## amorphous InGaZnO4, O atom (bonded to 1 Ga and 2 Zn; 3.88 Å from the defect) at an O vacancy holding one H (charge -1; as H on metal; the missing O was bonded to 1 In and 3 Zn; nearest metals In at 1.4 Å, Zn at 2.2 Å, Zn at 2.4 Å, Zn at 3.0 Å and In at 3.2 Å)
r2SCAN results
remark: such values missed their lab check; a learned potential made the glass; metals trap two of the electrons, and in HSE06 such forms are almost never as stable as charge +1; includes a lasting rearrangement of the glass
¹⁷O QCC (C_Q): 4.80 MHz
quadrupole asymmetry parameter η: 0.07